First-principles data

* MgScAu [P-62m, no. 189]: r2SCAN+SOC density of electronic states g(E) within roughly 0.4 eV on either side of the Fermi level 0.738 states/eV per atom
* ScPd6Sn2 [P-62m]: DFT (PBEsol) calculated E_gap 0.00 eV
* Hf3Zr2S6Se4 [P3m1, no. 156], lanthanum atom occupying a zirconium lattice site (next to 6 S), substitution level 1/6: r2SCAN+D3(BJ) substitution energy 0.90 eV
* Np2Pd2In [P4/mbm, no. 127]: PBEsol+SOC (remark: not the ground state) density of electronic states g(E) within roughly 0.4 eV on either side of the Fermi level 2.409 states/eV per atom, largest local magnetic moment (spin contribution) 3.234 μ_B, max. abs. orbital moment on a single atom 3.472 μ_B